DFT results

* SrSmFeO4 (I4mm), (101) surface: r2SCAN meta-GGA (remark: may be polar) surface energy 1.11 J/m²
* Sc6CP2 (10-2) (#14): r2SCAN meta-GGA surface energy 1.37 J/m²
* BaHg2Sn2 (100) (#12): r2SCAN meta-GGA surface energy 0.42 J/m²
* MgAg5Al2 (110) (#139): r2SCAN meta-GGA surface energy 0.92 J/m²
* 2H-NbSe2 (P63/mmc), (0001) surface: r2SCAN+rVV10 surface energy 0.21 J/m²
* HfZrO (302) (#14): r2SCAN meta-GGA surface energy 2.04 J/m²
* ScFe4Si2 (010) (#58): r2SCAN meta-GGA surface energy 2.18 J/m²
* Mg7Au2In (001) (#139): r2SCAN+rVV10 surface energy 0.95 J/m²
* TiFeCoAl (F-43m), (111) surface, no spin: r2SCAN+rVV10 (remark: may be polar) surface energy 3.71 J/m²
* In2AlP3 (I-4m2), (101) surface: r2SCAN meta-GGA (remark: may be polar) surface energy 1.08 J/m²
* InAsTe3 (001) (#11): r2SCAN meta-GGA surface energy 0.05 J/m²
* Sb8S3 (R-3m), (01-18) surface: r2SCAN+D4 (remark: perhaps lowered by a distortion) surface energy 0.42 J/m²